Simulation summary

TiHfMn4 (space group P-3m1) / PBEsol / ΔE_f: -0.31 eV per atom
rhombohedral ZnIn2Se4 (zinc indium selenide) (space group #160), ε_biax = +3% in the (0001) plane, all other strains zero / r²SCAN+D3(BJ) / energy relative to the unstrained structure: 17.42 meV/atom / average in-plane stress (σ_xx + σ_yy)/2 (tensile > 0): 3.422 GPa
Ti3NbFe (space group C2/m) / LDA / mean density of states in a window of roughly ±0.2 eV centred on E_F: 1.057 states/eV per atom
orthorhombic HfPdSi (hafnium palladium silicide) (space group #62), +3% (001) biaxial strain / PBEsol / energy relative to the unstrained structure: 27.18 meV/atom / average in-plane stress (σ_xx + σ_yy)/2 (tensile > 0): 8.834 GPa
tetragonal F4O2Rb2Te (space group #87), uniaxial [100] strain of -0.75% / r2SCAN / R(589 nm): 4.556 % / index of refraction n for 589 nm light: 1.543 / Im(ñ) at 589 nm: 0.000 / index of refraction n for 193 nm light: 1.892 / Im(ñ) at 193 nm: 0.130
rhombohedral AlGe4In3O14 (space group #166) / LAK / electron band mass: 0.26 m_0
orthorhombic Ag-Pd-Ni-Ga compound AgPdNiGa (space group #47) / HSE06 / mean density of states in a window of roughly ±0.2 eV centred on E_F: 0.169 states/eV per atom
hexagonal YGe (yttrium germanide) (space group #194), starting prototype: wurtzite / HSE06 (remark: doubtful: it includes the strain energy of another functional's geometry) / ΔE_f: -0.34 eV per atom